Calculated properties

[RPBE ΔSCF on r2SCAN+rVV10 geometries] bare Pt(111) surface, surface Pt atom (bonded to 9 Pt, and to C of the adsorbate; 0.2 Å above the adsorbate-free surface's top heavy atom; one of 2 alike) beside the adsorbed product of the step ZnEt* → Zn* + Et* (earlier: ZnEt2 dissociates at its bond to Et), 0.94 nm⁻² coverage (remark: its lab check passed, but had no case like this; the program warned about the relaxation's electronic state; the product may have lower forms): BE(Pt 4f7/2) relative to the Fermi edge with single-line experimental calibration = 71.44 eV, Pt 4f7/2 core-level shift with respect to the substrate line = 0.38 eV